Simulation summary

Within ωB97M-V/SMD//B3LYP-D4, the aqueous cleavage of the Si-Sb bond of Si(OH)3-SbH2 (a cluster model of antimony-doped silicon) by F⁻ (3 further explicit waters, etchant at 1 mol/L, associative path) (remark: this method missed its lab check) is found to have a ΔE‡_elec(gas) contribution to ΔG‡ (25 °C) of -132.1 kJ mol⁻¹, an implicit-solvent correction to the activation free energy at 25 °C of 90.3 kJ mol⁻¹, a zero-point vibrational energy (ZPVE) contribution to the Gibbs energy of activation at 25 °C of 16.7 kJ mol⁻¹, a thermal enthalpy correction to ΔG‡ (excluding ZPE) at 25 °C of -5.1 kJ mol⁻¹ and a contribution of the entropy of activation to ΔG‡ at 25 °C (−TΔS‡) of 66.9 kJ mol⁻¹.
the aqueous cleavage of the Si-C bond of Si(OH)2-CH2 in the ring Si(OH)2CH2(SiH2CH2) (a cluster model of SiC or SiCO) by HF (1 M etchant, 3 more waters treated explicitly, associative channel) was studied in ωB97M-V/SMD//B3LYP-D4 (remark: this method missed its lab check), where its ΔE‡_elec(gas) contribution to ΔG‡ (25 °C) equals 78.3 kJ mol⁻¹, its implicit-solvent correction to the activation free energy at 25 °C equals -42.9 kJ mol⁻¹, its zero-point vibrational energy (ZPVE) contribution to the Gibbs energy of activation at 25 °C equals 6.3 kJ mol⁻¹, its thermal enthalpy correction to ΔG‡ (excluding ZPE) at 25 °C equals -2.7 kJ mol⁻¹ and its contribution of the entropy of activation to ΔG‡ at 25 °C (−TΔS‡) equals 56.9 kJ mol⁻¹.
Cl2 oxidation of the Si-Si bond in SiH3-SiH3, a cluster model of silicon, in water (+3 explicit H2O, 1 M etchant, 1-step oxidation) was studied in ωB97M-V/SMD//B3LYP-D4 (remark: this method missed its lab check), where its ΔE‡_elec(gas) contribution to ΔG‡ (25 °C) equals 38.8 kJ mol⁻¹, its implicit-solvent correction to the activation free energy at 25 °C equals 10.1 kJ mol⁻¹, its zero-point vibrational energy (ZPVE) contribution to the Gibbs energy of activation at 25 °C equals 4.9 kJ mol⁻¹, its thermal enthalpy correction to ΔG‡ (excluding ZPE) at 25 °C equals 1.8 kJ mol⁻¹ and its contribution of the entropy of activation to ΔG‡ at 25 °C (−TΔS‡) equals 43.3 kJ mol⁻¹.
the aqueous oxidation of the Si-Si bond of Si(SiH3)F2-SiH3 (a cluster model of silicon) by HO2⁻ (6 further explicit waters, etchant at 1 mol/L, multistep oxidation) was studied in ωB97M-V/SMD//B3LYP-D4 (remark: this method missed its lab check; another of the molecules may react from a side branch more easily), where its ΔE‡_elec(gas) contribution to ΔG‡ (25 °C) equals 42.2 kJ mol⁻¹, its implicit-solvent correction to the activation free energy at 25 °C equals -2.9 kJ mol⁻¹, its zero-point vibrational energy (ZPVE) contribution to the Gibbs energy of activation at 25 °C equals -7.2 kJ mol⁻¹, its thermal enthalpy correction to ΔG‡ (excluding ZPE) at 25 °C equals 1.0 kJ mol⁻¹ and its contribution of the entropy of activation to ΔG‡ at 25 °C (−TΔS‡) equals -2.7 kJ mol⁻¹.
Within ωB97M-V/SMD//B3LYP-D4, the wet-etch step in which aqueous F⁻ breaks the Sc-O bond of the Sc2O3 cluster model ScF2(H2O)-OSc(OH)2(H2O) (3 added explicit waters, c(etchant) = 1 mol/L, via initial addition of the new group to the metal) (remark: this method missed its lab check; the metal has fewer neighbors than in many solids, so may react far more easily than its film; the metal may hold too few waters; ωB97M-V's barriers on metals are below measured ones; forms with a further bridge, which can be much lower, were left out) is found to have a ΔE‡_elec(gas) contribution to ΔG‡ (25 °C) of -31.3 kJ mol⁻¹, an implicit-solvent correction to the activation free energy at 25 °C of 92.2 kJ mol⁻¹, a zero-point vibrational energy (ZPVE) contribution to the Gibbs energy of activation at 25 °C of -13.6 kJ mol⁻¹, a thermal enthalpy correction to ΔG‡ (excluding ZPE) at 25 °C of -6.7 kJ mol⁻¹ and a contribution of the entropy of activation to ΔG‡ at 25 °C (−TΔS‡) of 12.6 kJ mol⁻¹.
the aqueous cleavage of the Si-O bond of SiH2(SiH3)-OH (a cluster model of silicon) by F⁻ (1 M etchant, 3 more waters treated explicitly, associative channel) was studied in ωB97M-V/SMD//B3LYP-D4 (remark: this method missed its lab check; rough, as its top isn't a saddle), where its ΔE‡_elec(gas) contribution to ΔG‡ (25 °C) equals 11.8 kJ mol⁻¹, its implicit-solvent correction to the activation free energy at 25 °C equals 21.5 kJ mol⁻¹, its zero-point vibrational energy (ZPVE) contribution to the Gibbs energy of activation at 25 °C equals 3.9 kJ mol⁻¹ and its thermal enthalpy correction to ΔG‡ (excluding ZPE) at 25 °C equals 0.8 kJ mol⁻¹.
Within ωB97M-V/SMD//B3LYP-D4, Hf silicate Hf-O scission by OH⁻ (Hf(OSiH3)2(OH)-OSiH3 cluster, aqueous phase) (hydrolysis reaction, 3 additional explicit waters, etchant concentration 1 mol/L) (remark: this method missed its lab check; the metal has fewer neighbors than in many solids, so may react far more easily than its film; the metal may hold too few waters; ωB97M-V's barriers on metals are below measured ones; forms with a further bridge, which can be much lower, were left out) is found to have a ΔE‡_elec(gas) contribution to ΔG‡ (25 °C) of 85.1 kJ mol⁻¹, an implicit-solvent correction to the activation free energy at 25 °C of -21.7 kJ mol⁻¹, a zero-point vibrational energy (ZPVE) contribution to the Gibbs energy of activation at 25 °C of -4.4 kJ mol⁻¹, a thermal enthalpy correction to ΔG‡ (excluding ZPE) at 25 °C of -1.7 kJ mol⁻¹ and a contribution of the entropy of activation to ΔG‡ at 25 °C (−TΔS‡) of 3.9 kJ mol⁻¹.
Within ωB97M-V/SMD//B3LYP-D4, the aqueous-phase oxidation of SiF3-SiH2F (a model cluster for silicon) by HO2⁻ at the Si-Si bond (3 more waters included explicitly, 1 mol dm⁻³ etchant, oxidation proceeds stepwise) (remark: this method missed its lab check) is found to have a ΔE‡_elec(gas) contribution to ΔG‡ (25 °C) of 56.9 kJ mol⁻¹, an implicit-solvent correction to the activation free energy at 25 °C of -3.9 kJ mol⁻¹, a zero-point vibrational energy (ZPVE) contribution to the Gibbs energy of activation at 25 °C of -10.3 kJ mol⁻¹, a thermal enthalpy correction to ΔG‡ (excluding ZPE) at 25 °C of -2.5 kJ mol⁻¹ and a contribution of the entropy of activation to ΔG‡ at 25 °C (−TΔS‡) of 6.9 kJ mol⁻¹.